1. AuLaSe$_{2}$ [C2/m], under biaxial strain of -1% in the (001) plane: DFT-r2SCAN maximum distance from Se to its first-shell neighbors 2.418 Å, relative change in the (001) interplanar spacing 0.916 %